{"compound": "K2(PF6)F2", "space_group": "C2/m", "method": "r2SCAN", "enthalpy of formation [eV per atom]": -2.72}
{"compound": "ZrTiAs2", "space_group": "P63mc", "method": "r2SCAN", "enthalpy of formation [eV per atom]": -1.19}
{"compound": "PuC10O2N2H10Cl4", "space_group": "P-1", "method": "r2SCAN+rVV10", "enthalpy of formation [eV per atom]": -0.55}
{"compound": "Mn3Rh4Al", "space_group": "Pmmm", "method": "r2SCAN", "enthalpy of formation [eV per atom]": -0.64}
{"compound": "barium zinc oxysulfide", "space_group": "P3m1", "method": "r2SCAN", "enthalpy of formation [eV per atom]": -1.96}
{"compound": "AuScS2", "space_group": "C2/c", "method": "r2SCAN", "enthalpy of formation [eV per atom]": -1.37}
{"compound": "SrLaPd2Sb2", "space_group": "P-3m1", "method": "r2SCAN+rVV10", "enthalpy of formation [eV per atom]": -1.15}
{"compound": "K2CeSe3", "space_group": "C2/m", "method": "r2SCAN+rVV10", "enthalpy of formation [eV per atom]": -1.74}
{"compound": "Li2PdIn", "space_group": "F-43m", "method": "r2SCAN", "enthalpy of formation [eV per atom]": -0.52}
{"compound": "BaTa(BF4)F6", "space_group": "P2/c", "method": "r2SCAN", "enthalpy of formation [eV per atom]": -3.63}
{"compound": "AgIn2S3Cl", "space_group": "R-3m", "method": "r2SCAN", "enthalpy of formation [eV per atom]": -0.79}
{"compound": "CuCrSnSe4", "space_group": "Imma", "method": "r2SCAN", "enthalpy of formation [eV per atom]": -0.57}
{"compound": "Cr2PdPt9", "space_group": "P4/mmm", "method": "r2SCAN", "enthalpy of formation [eV per atom]": -0.24}
{"compound": "UB2C", "space_group": "R-3m", "method": "r2SCAN", "enthalpy of formation [eV per atom]": -0.49}
{"compound": "Nb2VGe6", "space_group": "C222", "method": "r2SCAN", "enthalpy of formation [eV per atom]": -0.25}
{"compound": "Pu2TcAu", "space_group": "P4/mmm", "method": "r2SCAN", "enthalpy of formation [eV per atom]": -0.30}
{"compound": "Cs3LaBi2O6", "space_group": "P-3m1", "method": "r2SCAN+rVV10", "enthalpy of formation [eV per atom]": -2.01}
{"compound": "ZnVSi2O6", "space_group": "C2/c", "method": "r2SCAN+U", "enthalpy of formation [eV per atom]": -2.65}
{"compound": "Sn5SeS4", "space_group": "C2/m", "method": "r2SCAN+rVV10", "enthalpy of formation [eV per atom]": -0.43}
{"compound": "MgSnVCl6", "space_group": "P-31c", "method": "r2SCAN+U", "enthalpy of formation [eV per atom]": -1.60}
{"compound": "Sr2MnPdO6", "space_group": "R-3", "method": "r2SCAN+U", "enthalpy of formation [eV per atom]": -2.07}
{"compound": "MgNiSi2O6", "space_group": "Pbca", "method": "r2SCAN+U", "enthalpy of formation [eV per atom]": -2.76}
{"compound": "HfZrGa2", "space_group": "I41md", "method": "r2SCAN", "enthalpy of formation [eV per atom]": -0.66}
{"compound": "AgAuAl", "space_group": "Cmcm", "method": "r2SCAN", "enthalpy of formation [eV per atom]": -0.22}
{"compound": "Ca2Pd3Ga4", "space_group": "Fmmm", "method": "r2SCAN", "enthalpy of formation [eV per atom]": -0.63}
{"compound": "Pd2Cu9Au", "space_group": "P4/mmm", "method": "r2SCAN", "enthalpy of formation [eV per atom]": -0.09}
{"compound": "Fr2KGaCl6", "space_group": "Fm-3m", "method": "r2SCAN+rVV10", "enthalpy of formation [eV per atom]": -2.00}
{"compound": "Ni3Ge", "space_group": "Fm-3m", "expt.": "Ni3Ge (Pm-3m): formation enthalpy -0.303 eV/atom", "method": "r2SCAN", "enthalpy of formation [eV per atom]": -0.17}
{"compound": "Sc2Nb4Si3C3", "space_group": "C2/c", "method": "r2SCAN", "enthalpy of formation [eV per atom]": -0.67}
{"compound": "CuCoSiS4", "space_group": "Imma", "method": "r2SCAN", "enthalpy of formation [eV per atom]": -0.62}
{"compound": "Pd6Pt2Sn", "space_group": "C2/m", "method": "r2SCAN", "enthalpy of formation [eV per atom]": -0.23}
{"compound": "La3Zn3Si2", "space_group": "Cmcm", "method": "r2SCAN", "enthalpy of formation [eV per atom]": -0.59}